Computed values

Task: estimate the r²SCAN result for cadmium telluride (CdTe) in No. 216 (in biaxial tension in (110), equal strains in the plane, free along its normal) (remark: past the first instability in r2SCAN).
Answer: Cd-Te bond length (most elongated bond) under a biaxial strain of 12% 3.116 Å, Cd-Te bond length (most elongated bond) under a biaxial strain of 14% 3.189 Å, Cd-Te bond length (most elongated bond) under a biaxial strain of 16% 3.273 Å and Cd-Te bond length (most elongated bond) under a biaxial strain of 18% 3.368 Å